Ca2TiSnO6 in P4mm
functional: PBEsol
theoretical band gap: 2.0 eV

TlCl in Fm-3m, +0.75% uniaxial strain parallel to [001]
functional: PBE
static dielectric constant: 25
measured: unstrained TlCl (CsCl type, Pm-3m): static permittivity 31.9 (infrared reflectivity oscillator fit)

ReSSe in P-6m2
functional: PBE+rVV10L
density of states within about 0.2 eV of the Fermi level: 0.833 states/eV per atom

BaMnO3 in P63cm, +1% [0001] uniaxial strain, lateral dimensions fixed
functional: MACE-MPA-0 (machine-learned potential)
energy relative to the unstrained cell: 0.991 meV/atom
uniaxial stress, positive in tension: 2.161 GPa